crystal; symmetry; case; theory; remark; result
Al3 N4 Y1; #8; lanthanum dopant on an aluminum site (La_Al), ordered alloy, Wyckoff position 2a, coordinated by 4 N at an average distance of 1.96 Å; r2SCAN; -; "shortest La–N separation, defect charge 0 2.33 Å; lanthanum displacement from the lattice site in the 0 charge state 0.05 Å"
homoepitaxial Pt adatom on Pt(100); -; -; PBEsol; the same calculation in r2SCAN+rVV10 missed its lab check on metal adatoms; adatom binding energy relative to the free atom (negative = bound) -5.949 eV
rutile GeO2; P42/mnm; vacancy of O, charge +1, spin 1/2, about C2v symmetry, nucleus: Ge with 5 O at 1.78 to 1.85 Å, 3.7 Å from the atom with the most spin; DD-PBE0 on HSE06 geometries; "this charge is never the stable one; the isotropic part lacks core polarization"; "⁷³Ge Fermi contact hyperfine interaction -13.5 MHz; anisotropic ⁷³Ge hyperfine coupling constant b (A∥ = a + 2b) -1.04 MHz"
wz-ZnO with a cation-site Cd concentration of 25%; -; (0001) thin film under +1% biaxial strain, one quasirandom Zn36Cd12O48 supercell; PBEsol; "not checked against measurements; the gap is narrow, which makes responses unsure"; "ε_⊥^S (static, E ⊥ c) 12.12; ε_33^S (static) 12.81"
As1 Ga1; -; phosphorus dopant on a gallium site (P_Ga), spin-polarized, total moment 1 μB at charge state +1 and 0 μB at charge state 0, not the lowest-energy structure but a metastable one at charge state 0; HISS; "the same atoms are lower as another defect; such values missed their lab check"; "full width at half maximum of the emission band at 0 K for electron capture at charge +1 0.12 eV; PL band width W(0 K) for hole capture by the 0 state 0.13 eV"
BH* on Ru(10-11); -; slab area 0.93 × 10⁻¹⁴ cm² per cell; rev-vdW-DF2; lies above a mixture of thinner and denser layers in rev-vdW-DF2; "work function Φ at 19.4 nm⁻² 4.61 eV; layer-averaged Bader charge of the adsorbates at a surface density of 19.4 nm⁻² 0.02 e"
amorphous InGaZnO4 cooled from the melt at 3 K/ps; -; O atom (bonded to 3 In and 1 Ga at 1.89 to 2.31 Å), pristine structure from quench run 5; HSE06 on r²SCAN geometries; "such values missed their lab check; a learned potential made the glass"; ¹⁷O quadrupole coupling constant (C_Q) 3.09 MHz
8-formula-unit brookite TiO2 cell containing 1 Zn in place of Ti and 1 vacant O site; -; most stable configuration found, fully relaxed cell; r²SCAN+rVV10; "this method missed its lab check; these methods wrongly put other TiO2 phases below rutile; the brookite cell's phonons weren't tested"; relative phase energy E − E(rutile) -10.2 meV per formula unit
gas-phase dissociative ionization e⁻ + VO(OMe) → V(OMe)⁺ + O + 2 e⁻; -; -; CCSD(T)//ωB97X-D3(BJ); "not checked against measurements; some of this molecule's thresholds have a large triples correction"; thermochemical threshold at 0 K 13.08 eV
2-atom Co nucleus on Co(0001) (homoepitaxy); -; most favorable adsorption geometry found, cluster unreacted with the surface; r²SCAN+rVV10; "this method missed its lab check; the reference is hcp Co, though this method puts fcc lower"; energy per atom relative to the bulk metal 0.87 eV
pristine W(110); -; "reaction [S]* + Hf(OtBu)4 → OtBu* + [S]Hf(OtBu)3* (Hf(OtBu)4 = tetrakis(tert-butoxo)hafnium) at a full inhibitor layer of butanethiol (bound by BuSH → C4H9* + S* + ½ H2; 2.7 per nm²), less one molecule per cell,, 1.48 nm² of surface per supercell"; r²SCAN+rVV10; "not checked against measurements; from a constrained structure, not a true saddle"; "E_TS relative to the separated reactants 0.00 eV; E_TS − E_IS, with the adsorbed state as initial state (IS) 1.25 eV"
surface step Mo(CH2CHCH2)* + O* → Mo* + CH2CH(CH2)O* on a Mo(321) surface; -; -; optB88-vdW//rev-vdW-DF2; "the same calculation in rev-vdW-DF2 missed its lab check; the saddle is only one stage's, and another may be higher; DFT didn't follow the whole path"; ΔE‡ from the separately adsorbed reactants 2.61 eV